compound & symmetry & system & method & surface energy [J/m²] \\
\hline
rhombohedral ZrYAs₂(101̄4) surface & R3̄m & terminated by ZrYAs2 over ZrYAs2 & r2SCAN & 0.73 \\
wurtz-kesterite FeAg₂SiS₄(010) surface & - & terminated by S over AgFeS & r2SCAN & 0.32 \\